DFT results

In experiments on SiC (8H, P63mc) at ambient pressure, the band gap is 2.86 eV (indirect, exciton gap). Within HISS, 8H-SiC [P63mc] (at 2 GPa) is found to have a theoretical band gap E$_{g}$ of 3.2 eV.
Within DFT (PBEsol), Al$_{2}$Ga$_{3}$YN$_{6}$ [No. 115] is found to have a theoretical band gap E$_{g}$ of 1.7 eV.